First-principles data

According to transition-state theory on RPBE with r2SCAN+rVV10's prefactor, a single Cl adatom on Ir(100) (remark: the same calculation in r2SCAN+rVV10 missed its lab check on barriers) has a single-path hopping rate in the most favorable direction at 25 °C of 2.4e+08 s⁻¹, a single-path hopping rate in the most favorable direction at 100 °C of 1.8e+09 s⁻¹, a single-path hopping rate in the most favorable direction at 250 °C of 1.9e+10 s⁻¹ and a single-path hopping rate in the most favorable direction at 400 °C of 7.2e+10 s⁻¹. At the transition-state theory on RPBE with r2SCAN+rVV10's prefactor level, a single cobalt adatom on Ta(110) whose surface layer is a quarter Si (remark: not checked against measurements; the adatom is metastable, as it's lower once it enters or rearranges the surface; probably depends on the cell's size; the added element's arrangement is assumed) shows a single-path hopping rate in the most favorable direction at 25 °C of 1.1e-06 s⁻¹, a single-path hopping rate in the most favorable direction at 100 °C of 0.0068 s⁻¹, a single-path hopping rate in the most favorable direction at 250 °C of 140 s⁻¹ and a single-path hopping rate in the most favorable direction at 400 °C of 34000 s⁻¹. At the transition-state theory on r2SCAN+rVV10 with PBEsol's prefactor level, a single molybdenum adatom on Ru(0001) whose surface layer is a quarter Mg (remark: not checked against measurements; the program warned about an electronic state; the slab's magnetism may be an artefact; the added element's arrangement is assumed) shows a single-path hopping rate in the most favorable direction at 25 °C of 4.9e-29 s⁻¹ and a single-path hopping rate in the most favorable direction at 100 °C of 8.3e-21 s⁻¹. At the transition-state theory on RPBE with r2SCAN+rVV10's prefactor level, a Fe adatom on Rh(100) (remark: the same calculation in r2SCAN+rVV10 missed its lab check on barriers) shows a single-path hopping rate in the most favorable direction at 25 °C of 0.11 s⁻¹, a single-path hopping rate in the most favorable direction at 100 °C of 60 s⁻¹, a single-path hopping rate in the most favorable direction at 250 °C of 75000 s⁻¹ and a single-path hopping rate in the most favorable direction at 400 °C of 3.9e+06 s⁻¹. According to transition-state theory on r2SCAN+rVV10, an isolated Pb adatom on the bare GaN(10-10) surface (remark: this method missed its lab check on barriers; assumes that the spin changes freely along the path; the prefactor is assumed, and may be tenfold off) has a single-path hopping rate in the most favorable direction at 25 °C of 630000 s⁻¹, a single-path hopping rate in the most favorable direction at 100 °C of 1.3e+07 s⁻¹, a single-path hopping rate in the most favorable direction at 250 °C of 4e+08 s⁻¹ and a single-path hopping rate in the most favorable direction at 400 °C of 2.7e+09 s⁻¹.